When Mo randomly substituted for Sc in Al3Sc [Pm-3m] (5.8 per 100 lattice sites, or 23% of the Sc sites) is calculated with GGA-PBEsol, the smallest nearest-neighbour separation between molybdenum atoms is 4.15 Å, the minimum interatomic distance r_min for Mo-Sc pairs is 3.77 Å, the minimum interatomic distance r_min for Mo-Al pairs is 2.62 Å, the smallest nearest-neighbour separation between scandium atoms is 3.96 Å, the minimum interatomic distance r_min for Sc-Al pairs is 2.81 Å and the smallest nearest-neighbour separation between aluminum atoms is 2.65 Å.